Calculated properties

| crystal | system | method | remark | binding energy of the Au 4f7/2 photoemission line (zero at the Fermi level, calibrated using one measured line) [eV] | XPS chemical shift of Au 4f7/2 from the substrate component [eV] | ΔBE_initial(Au 4f7/2) vs. substrate peak [eV] | relaxation contribution to the Au 4f7/2 chemical shift with respect to the substrate peak [eV] |
|---|---|---|---|---|---|---|---|
| clean Au(111) | surface Au atom (bonded to 9 Au, and to Cl of the adsorbate; level with the adsorbate-free surface's top heavy atom; one of 3 alike) beside the adsorbed product of the step MoO2Cl2 → MoO2Cl* + Cl*, adsorption density 0.86 nm⁻² | r²SCAN ΔSCF on r²SCAN+rVV10 geometries | its lab check passed, but had no case like this; the real surface's full reconstruction is left out; the product may have lower forms | 83.53 | -0.41 | -0.40 | -0.01 |